Simulation summary

crystal  space group  system  functional  work function [eV]
CsCuF3  I4/mcm  (100) surface, 12.9 Å film  PBEsol  5.78
ordered Zr0.75Ti0.25Te2  -  two-dimensional (2D) nanosheet  r²SCAN  4.97
Y2NBi  -  (100) film, about 11 Å thick (on the ordered crystal's own axes), with La for the outermost Y  PBEsol  2.95
La4RuAu  C2/c  (100) surface, 8.3 Å film  r2SCAN+SOC  2.52